Simulation summary

r2SCAN+rVV10 predicts that trigonal strontium digermanide has a cohesive energy E_coh of 3.95 eV per atom.
DFT (r2SCAN) predicts that Ba3Gd2P4S16 (space group Pbcn) has a cohesive energy E_coh of 4.38 eV per atom.
DFT (r2SCAN) gives LiV3O8 (space group P21/m) a cohesive energy E_coh of 5.70 eV per atom.
DFT (r2SCAN) predicts that orthorhombic bismuth tetrathiophosphate (space group Ibca) has a cohesive energy E_coh of 3.29 eV per atom.
DFT (r2SCAN) gives tetragonal zinc dibromide (space group I41/acd) a cohesive energy E_coh of 2.41 eV per atom. In the lab, it shows a cohesive energy of 162.6 kcal/mol, or 2.35 eV per atom.
DFT (r2SCAN) predicts that hexagonal Ba4Ge3S9Cl2 (space group P63) has a cohesive energy E_coh of 4.33 eV per atom.
DFT (r2SCAN) predicts that orthorhombic strontium zirconium oxide (space group Pnma) has a cohesive energy E_coh of 6.78 eV per atom.
DFT (r2SCAN) gives rock-salt barium monoxide a cohesive energy E_coh of 5.20 eV per atom. Experimentally, BaO (Fm-3m) has a cohesive energy of 5.09 eV per atom.
r2SCAN+rVV10 gives AuCu3-type LuPt3 a cohesive energy E_coh of 6.86 eV per atom.
r2SCAN+rVV10 gives orthorhombic RTA (space group Pna21) a cohesive energy E_coh of 5.27 eV per atom.
DFT (r2SCAN) predicts that C15 GdPt2 has a cohesive energy E_coh of 6.26 eV per atom.
DFT (r2SCAN) gives B19 MoPt a cohesive energy E_coh of 5.98 eV per atom.
r2SCAN+rVV10 predicts that hexagonal Sc2Al (space group P63/mmc) has a cohesive energy E_coh of 4.44 eV per atom.
DFT (r2SCAN) predicts that SbO2 (space group Pna21) has a cohesive energy E_coh of 4.24 eV per atom. Experimentally, SbO2 (phase not stated) has a cohesive energy of 4.1853 eV per atom (0 K).
AFQMC predicts that CdI2-type MgI2 (space group P-3m1) (on the r2SCAN+rVV10 structure) has a cohesive energy E_coh of 2.74 eV per atom. When it is measured, the cohesive energy is 180 kcal/mol, or 2.602 eV per atom.
DFT (r2SCAN) gives trirutile cobalt(II) antimonate a cohesive energy E_coh of 4.46 eV per atom.
r2SCAN+rVV10 gives C40 vanadium disilicide (space group P6422) a cohesive energy E_coh of 5.35 eV per atom.
RPA predicts that pyrophanite (manganese(II) titanate) (space group R-3) (DFT+U geometry obtained with the r2SCAN functional) has a cohesive energy E_coh of 5.66 eV per atom.
DFT (r2SCAN) predicts that HgIn2Te4 (space group I-42m) has a cohesive energy E_coh of 2.45 eV per atom.
r2SCAN+rVV10 gives chalcopyrite zinc tin diphosphide a cohesive energy E_coh of 3.33 eV per atom.
r2SCAN+rVV10 gives rhombohedral Na2SrGeS4 (space group R3c) a cohesive energy E_coh of 3.97 eV per atom.
DFT (r2SCAN) predicts that monoclinic WO3 (space group P21/c) has a cohesive energy E_coh of 6.42 eV per atom. As measured, it has a cohesive energy of 2439.8 kJ/mol (enthalpy of atomisation at 298.15 K).
RPA gives rhombohedral thallous oxide (space group R-3m) (using the r2SCAN-rVV10 relaxed structure) a cohesive energy E_coh of 2.96 eV per atom. As measured, Tl2O (R-3m) has a cohesive energy of 2.69 eV per atom (heats of formation).
DFT (r2SCAN) gives monoclinic titanium trisulphide (space group P21/m) a cohesive energy E_coh of 4.52 eV per atom.